Compound & Symmetry & Case & Theory & Ru-Si bond length (4 nearest Si atoms) [Å] & Spring constant along the Ru–Si axis for each of the 4 nearest Si atoms [eV/Å²] & 5th to 10th shortest Ru–Si interatomic distance [Å] & Radial spring constant between ruthenium and the 5th to 10th closest silicon atoms [eV/Å²] \\
\hline
diamond cubic Si & #227 & Ru interstitial, neutral defect with 2 unpaired electrons & r²SCAN & 2.44 & 4.5 & 2.72 & 1.3 \\